First-principles data

Task: estimate the harmonic transition-state theory on RPBE//rev-vdW-DF2 result for AlCpCl2(ads) → AlCl2(ads) + C5H5(ads) on Al/Co-terminated CoAl (110) (remark: an adsorbate's ring lies on the surface, and has nearly left its metal; may include the slab's own magnetism).
Answer: log10 of the forward rate constant in s⁻¹ at 200 °C 9.2, log10 of the forward rate constant in s⁻¹ at 300 °C 10.0 and log10 of the forward rate constant in s⁻¹ at 400 °C 10.6

Task: estimate the harmonic transition-state theory on RPBE//rev-vdW-DF2 result for the reaction Si3H8* → SiH3SiHSiH3* + H* on Si-terminated tetragonal WSi2(112) precovered with 12.9 O per nm² (1.24 nm² cell) (remark: the surface itself rearranges; it may split as it lands; may include a further rebuilding of the surface; the reactant is unbound in this method, so this means little).
Answer: log10 of the forward rate constant in s⁻¹ at 200 °C -3.4, log10 of the forward rate constant in s⁻¹ at 300 °C -0.7 and log10 of the forward rate constant in s⁻¹ at 400 °C 1.1

Q: What does harmonic transition-state theory on rev-vdW-DF2 give for the (CH3)3CN ligand dissociation Mo((CH3)3CN)2Cl2* → Mo((CH3)3CN)Cl2* + (CH3)3CN* on molybdenum(110) at an O precoverage of 11.4 nm⁻² (1.75 nm² surface supercell) (remark: this method missed its lab check on clean surfaces' barriers; the layer rearranges into a higher form than its reference, and a lower one may exist; it may split as it lands; the layer has a lower arrangement that the search missed; may be too fast, as any rise to the separated fragments isn't counted)?
A: The log10 of the forward rate constant in s⁻¹ at 200 °C is 3.5, the log10 of the forward rate constant in s⁻¹ at 300 °C is 5.3 and the log10 of the forward rate constant in s⁻¹ at 400 °C is 6.5.

Task: estimate the harmonic transition-state theory on r²SCAN+rVV10//rev-vdW-DF2 result for the reaction Ru(CH2CHCHCH2)(PhEt)* → Ru(PhEt)* + CH2CHCHCH2* on Ru(10-15) precovered with 5.9 NH per nm² (1.69 nm² cell, PhEt: ethylbenzene) (remark: the same calculation in rev-vdW-DF2 missed its lab check on clean surfaces' barriers; the layer rearranges into a higher form than its reference, and a lower one may exist; the search may have missed a lower arrangement of the layer; may be too fast, as any rise to the separated fragments isn't counted).
Answer: log10 of the forward rate constant in s⁻¹ at 200 °C 7.9, log10 of the forward rate constant in s⁻¹ at 300 °C 8.8, log10 of the forward rate constant in s⁻¹ at 400 °C 9.5 and log₁₀ of the reaction probability per gas-surface collision at 300 °C, without blocking by the layer 0.0

Q: What does harmonic transition-state theory on RPBE//rev-vdW-DF2 give for (CH3)3CN ligand loss from adsorbed Mo((CH3)3CN)2, Mo((CH3)3CN)2* → Mo((CH3)3CN)* + (CH3)3CN*, on the Si-terminated Mo5Si3(110) surface (remark: no saddle, as the path falls straight to the products)?
A: The log10 of the forward rate constant in s⁻¹ at 200 °C is 11.9, the log10 of the forward rate constant in s⁻¹ at 300 °C is 11.9, the log10 of the forward rate constant in s⁻¹ at 400 °C is 11.9 and the 300 °C reverse rate constant per site at unit coverages, log10(k/s⁻¹) is 9.5.

Task: estimate the harmonic transition-state theory on optB88-vdW//rev-vdW-DF2 result for the surface reaction N2H4* → NH2NH* + H* over Rh(111) at a Me-amd coverage of 2.5 per nm² (1.57 nm² cell, Me-amd: N,N'-dimethylacetamidinate) (remark: the same calculation in rev-vdW-DF2 missed its lab check on clean surfaces' barriers).
Answer: log10 of the forward rate constant in s⁻¹ at 200 °C 5.6, log10 of the forward rate constant in s⁻¹ at 300 °C 6.8, log10 of the forward rate constant in s⁻¹ at 400 °C 7.7 and 300 °C reverse rate constant per site at unit coverages, log10(k/s⁻¹) 4.0

Q: What does harmonic transition-state theory on rev-vdW-DF2 give for SiH3Cl* dissociation to SiH2Cl* and H* on the Ni/Si-terminated NiSi(111) surface at a preadsorbed Ni coverage of 7.8 nm⁻² (1.16 nm² surface supercell) (remark: this method missed its lab check on clean surfaces' barriers; an adsorbed state may be short-lived; it may split as it lands; the saddle is mainly another motion than the bond's breaking)?
A: The log10 of the forward rate constant in s⁻¹ at 200 °C is 13.0, the log10 of the forward rate constant in s⁻¹ at 300 °C is 13.1 and the log10 of the forward rate constant in s⁻¹ at 400 °C is 13.1.

Task: estimate the harmonic transition-state theory on rev-vdW-DF2 result for the reaction CH3* → CH2* + H* on Si-terminated tetragonal MoSi2(112) precovered with 6.5 CH3 per nm² (1.24 nm² surface supercell) (remark: this method missed its lab check on clean surfaces' barriers; the surface itself rearranges; the layer rearranges into a higher form than its reference, and a lower one may exist; the layer has a lower arrangement that the search missed; may include a further rebuilding of the surface).
Answer: log10 of the forward rate constant in s⁻¹ at 200 °C 8.5, log10 of the forward rate constant in s⁻¹ at 300 °C 9.2 and log10 of the forward rate constant in s⁻¹ at 400 °C 9.7